Simulation summary

orthorhombic platinum monogermanide (at a temperature of 300 K) was studied in r2SCAN (remark: metallic, and in good metals electrons carry most of the heat; the lattice part leaves out scattering by electrons, so may be too high), where its κe (Wiedemann–Franz, 300 K) equals 33 W/(m·K), its a-axis phonon thermal conductivity κph equals 1.9 W/(m·K), its b-axis lattice thermal conductivity equals 2.9 W/(m·K) and its lattice thermal conductivity along [001] equals 2.4 W/(m·K). Holes in Bi4GeS7 (Cm) was studied in r²SCAN+SOC (remark: The undoped crystal's own electrons and holes change the coefficient by 10 μV/K or more up to 10¹⁹ per cm³ at 600 K and up to 10²⁰ at 900 K, and the second set's often at heavier doping and lower temperature too. Those values, of which some even have their sign reversed, hang on the gap, and on giving electrons and holes the same relaxation time. r2SCAN usually makes a gap too narrow. HSE06 gives these bands a gap of 0.56 eV), where its S at carrier concentration 1e+18 cm⁻³ and T = 600 K equals -108 uV/K, its S at carrier concentration 1e+19 cm⁻³ and T = 600 K equals 313 uV/K, its S at carrier concentration 1e+20 cm⁻³ and T = 600 K equals 285 uV/K and its S at carrier concentration 1e+21 cm⁻³ and T = 600 K equals 100 uV/K. Within r²SCAN+SOC, free holes in dinitrogen tetroxide (N2O4) (P-1) is found to have a S at carrier concentration 1e+18 cm⁻³ and T = 300 K of 698 uV/K, a S at carrier concentration 1e+19 cm⁻³ and T = 300 K of 500 uV/K, a S at carrier concentration 1e+20 cm⁻³ and T = 300 K of 303 uV/K and a S at carrier concentration 1e+21 cm⁻³ and T = 300 K of 117 uV/K. Mg3MnO2(BO3)2 (C2/m) (at a temperature of 600 K) was studied in r²SCAN+U, where its lattice heat conductivity equals 10 W/(m·K), its isotopically pure lattice thermal conductivity equals 10 W/(m·K), its κ_lat (grain size 100 nm) equals 8.0 W/(m·K), its lattice thermal diffusivity (D_lat) equals 2.7 mm²/s, its volumetric heat capacity at constant volume equals 3.82 MJ/(m³ K) and its heat-capacity-weighted mean anharmonic linewidth relative to frequency (%) equals 2.1.